* LaCrO4 (I41/a): PET-OMat-S (machine-learned potential) lowest optical phonon at the zone centre (negative if imaginary) 104.3 cm⁻¹
* tetragonal WAs (I4₁md): r²SCAN lowest optical phonon at the zone centre (negative if imaginary) 99.56 cm⁻¹